Crystal & System & Method & Remark & Result \\
\hline
a shorted capacitor of polar (Pca21) Hf0.5Zr0.5O2 (001) between Mo(110) electrodes & 8 cation planes thick, ordered alloy, bcc Mo strained to fit the film, abrupt single-domain model, polarization counted from cubic fluorite, with 1/2 H added for each outermost cation at its top interface, polarized toward the top interface & PBEsol with a finer k-mesh on r2SCAN+rVV10 geometries & the same calculation in HSE06 missed its lab check & Φ$_{n}$ (P pointing away from the interface) 1.47 eV; n-type Schottky barrier with polarisation pointing towards the interface 1.57 eV; depth of the valence-band maximum below the electrode Fermi level (P away from the interface) 2.57 eV; hole injection barrier at the electrode to which the polarization points 2.47 eV \\
low-density amorphous InGaZnO$_{4}$ (5.53 g/cm³) with an O vacancy & structure 8, 168 atoms per cell & DD-PBE0 + transition-state theory with r2SCAN prefactors & a learned potential made the glass; not checked against measurements & log10 defect diffusivity (cm²/s), 100 °C, E$_{F}$ at conduction band minimum, trapping at q = 0 -35.0; log10 defect diffusivity (cm²/s), 200 °C, E$_{F}$ at conduction band minimum, trapping at q = 0 -28.0; log10 defect diffusivity (cm²/s), 300 °C, E$_{F}$ at conduction band minimum, trapping at q = 0 -23.5; log10 defect diffusivity (cm²/s), 400 °C, E$_{F}$ at conduction band minimum, trapping at q = 0 -20.3 \\